{"compound": "CaNi₄In₆", "space_group": "P6̄m2, #187", "method": "r2SCAN meta-GGA", "heat of formation [eV/atom]": -0.23}
{"compound": "Cu2BeGeS4", "space_group": "I-4", "system": "temperature: 600, bands: hse06, carriers: holes, doping: 19", "method": "AMSET without the carriers' screening of phonons (r2SCAN's bands fitted to HSE06's, with spin-orbit coupling)", "thermoelectric power from AMSET for 10¹⁹ holes/cm³ at 600 K [uV/K]": 439, "(S²σ)_max for hole doping (AMSET, T = 600 K) [μW/(cm K²)]": 22.9, "maximum p-type power factor along the best axis at 600 K from AMSET [μW/(cm K²)]": 24.2, "p-type power factor anisotropy at 600 K (AMSET, best-axis peak over worst-axis value at the same doping)": 1.1, "dimensionless figure of merit at 600 K, optimized over hole concentration, for an assumed phonon thermal conductivity": 0.69}
{"compound": "RhSi₂", "space_group": "Fm3̄m, #225", "method": "r2SCAN meta-GGA", "volume per atom [A^3/atom]": 15.0}
{"compound": "Ga₄TeSe₃", "space_group": "P6₃mc, #186", "method": "r2SCAN meta-GGA", "clamped-ion dielectric permittivity ε(∞)": 7.32}
{"compound": "In₆IrO₁₂", "space_group": "R3̄, #148", "method": "HSE06 hybrid DFT", "theoretical smallest valence-to-conduction band separation at the same k-point [eV]": 1.91, "theoretical E_gap with SO coupling [eV]": 1.71}
{"compound": "(110)-oriented Ga₄GeSb₂Te surface", "space_group": "I4̄2m, #121", "method": "r2SCAN meta-GGA", "specific surface energy [J/m2]": 0.57}
{"compound": "DyCuOSe", "space_group": "P4/nmm, #129", "method": "r2SCAN+rVV10", "volume per atom [A^3/atom]": 16.0}
{"compound": "Cu3Au-type TiZn₃", "method": "r2SCAN meta-GGA", "highest magnetic moment on any atom [μ_B]": 0.70, "J_s [T]": 0.00, "absolute DOS spin polarization at E_F [%]": 0.00, "FM stabilisation energy against the most favourable competing order [meV per magnetic atom]": -26}
{"compound": "α′-FeCo", "method": "r2SCAN meta-GGA", "heat of formation [eV/atom]": -0.22}
{"compound": "BaBi₂Nb₂O₉", "space_group": "Fmm2, #42", "method": "HSE06 hybrid DFT", "total magnetic moment per atom [μ_B/atom]": 0.00}
{"compound": "Al2SiTe", "space_group": "I-42d", "system": "pair: Si Te", "method": "a learned potential", "minimum ΔE_swap for one atom pair (MLIP energies and geometries, no DFT relaxation) [eV]": 0.83, "E(lowest other ordering) − E(crystal) from an ML potential (ML-relaxed cells without DFT relaxation, smallest cells only unless clearly negative in another) [meV/atom]": 8}
{"compound": "Pr₂O₂(CO₃)", "space_group": "Fmm2, #42", "method": "HSE06 hybrid DFT", "remark": "4f levels left out", "theoretical smallest valence-to-conduction band separation at the same k-point [eV]": 5.90, "theoretical E_gap with SO coupling [eV]": 5.86}